When a surface Mo atom (bonded to 2 O and 10 Mo, and to Cl of the adsorbate; 1.1 Å below the adsorbate-free surface's top heavy atom; one of 2 alike) beside the adsorbed product of the step HfCl4 → HfCl3* + Cl* on O(2×1)/Mo(110) with threefold-hollow adsorption at θ_O = 0.5 (surface concentration Γ = 0.89 nm⁻²) is calculated with RPBE ΔSCF on r2SCAN+rVV10 geometries (remark: its lab check passed, but had no case like this; the product may have lower forms), the core-level Mo 3d5/2 binding energy (from the Fermi level, calibrated to one measured line) is 228.24 eV and the core-level Mo 3d5/2 binding-energy shift (relative to the substrate's own line) is 0.34 eV.